r2SCAN+rVV10 gives Ag2ZrTe3 (space group C2/m, No. 12) a total magnetic moment per atom of 0.00 Bohr magnetons per atom.
r²SCAN predicts that MnPt2 (space group I4_1/amd, No. 141) has a total magnetic moment per atom of 0.00 Bohr magnetons per atom.
r2SCAN+rVV10 gives rubidium tetrafluoroaluminate (space group P-62m, No. 189) a total magnetic moment per atom of 0.00 Bohr magnetons per atom.
r²SCAN gives Cu8Si (space group I4/mmm) a total magnetic moment per atom of 0.00 Bohr magnetons per atom.
r²SCAN predicts that potassium trisulfide (space group Cmc2_1, No. 36) has a total magnetic moment per atom of 0.00 Bohr magnetons per atom.
r²SCAN gives LaCoAl4 (space group Pmma, No. 51) a total magnetic moment per atom of 0.00 Bohr magnetons per atom.
r²SCAN predicts that HfAu3 (space group Pmmn) has a total magnetic moment per atom of 0.00 Bohr magnetons per atom.
r²SCAN predicts that IrGeAs (space group P21/c) has a total magnetic moment per atom of 0.00 Bohr magnetons per atom.
r2SCAN+rVV10 predicts that In4PS3 (space group I4/mmm, No. 139) has a total magnetic moment per atom of 0.00 Bohr magnetons per atom.
rev-vdW-DF2 predicts that Sr2CuGa (space group R3m, No. 160) has a total magnetic moment per atom of 0.00 Bohr magnetons per atom.
r²SCAN gives Ti4Mn3Pt (space group Pmmm) a total magnetic moment per atom of 0.11 Bohr magnetons per atom.
r²SCAN predicts that Sr2Ga3 (space group Cmcm, No. 63) has a total magnetic moment per atom of 0.00 Bohr magnetons per atom.
rev-vdW-DF2 gives Ge2As2Se5 (space group P-3m1, No. 164) a total magnetic moment per atom of 0.00 Bohr magnetons per atom.
r²SCAN predicts that low clinoenstatite magnesium metasilicate has a total magnetic moment per atom of 0.00 Bohr magnetons per atom.
r2SCAN+rVV10 gives As2TeS2 (space group R-3m, No. 166) a total magnetic moment per atom of 0.00 Bohr magnetons per atom.
r²SCAN predicts that LiYS2 (space group R-3m, No. 166) has a total magnetic moment per atom of 0.00 Bohr magnetons per atom.
r2SCAN+rVV10 predicts that Ho6HgSe4 (space group Cmcm, No. 63) (remark: 4f moments left out) has a total magnetic moment per atom of 0.00 Bohr magnetons per atom.
rev-vdW-DF2 predicts that In3Te2Se2 (space group C2/m, No. 12) has a total magnetic moment per atom of 0.00 Bohr magnetons per atom.
HSE06 predicts that CuIn5Se4S4 (space group P-42m, No. 111) has a total magnetic moment per atom of 0.00 Bohr magnetons per atom.
r2SCAN+rVV10 gives Mg5SeS4 (space group I4/m, No. 87) a total magnetic moment per atom of 0.00 Bohr magnetons per atom.
r2SCAN+U predicts that beta-lanthanum scandium borate has a total magnetic moment per atom of 0.00 Bohr magnetons per atom.
r²SCAN predicts that Ba2Ni3N2 (space group Aea2, No. 41) (remark: the magnetic order is undecided) has a total magnetic moment per atom of 0.17 Bohr magnetons per atom.
HSE06 gives Ag3SbSe2S2 (space group C2, No. 5) a total magnetic moment per atom of 0.00 Bohr magnetons per atom.
r²SCAN gives magnesium orthogermanate (space group C2/m, No. 12) a total magnetic moment per atom of 0.00 Bohr magnetons per atom.
HSE06 gives Ag2CuSbO4 (space group P1, No. 1) a total magnetic moment per atom of 0.00 Bohr magnetons per atom.
r2SCAN+U gives Ba2Mn(OH)6 (space group P21/c) a total magnetic moment per atom of 0.00 Bohr magnetons per atom.
r2SCAN+rVV10 predicts that AgBr2 (space group P-1, No. 2) has a total magnetic moment per atom of 0.00 Bohr magnetons per atom.
r²SCAN gives CaPt2Au4 (space group I4/mmm, No. 139) a total magnetic moment per atom of 0.00 Bohr magnetons per atom.
r²SCAN gives Nd3In4Ge (space group I4/mcm, No. 140) (remark: 4f moments left out) a total magnetic moment per atom of 0.00 Bohr magnetons per atom.
r²SCAN predicts that elpasolite K2LiInF6 has a total magnetic moment per atom of 0.00 Bohr magnetons per atom.
r2SCAN+rVV10 predicts that rocksalt yttrium bismuthide has a total magnetic moment per atom of 0.00 Bohr magnetons per atom.
r²SCAN gives In4SbS8 (space group Cm, No. 8) (remark: the magnetic order is undecided) a total magnetic moment per atom of 0.00 Bohr magnetons per atom.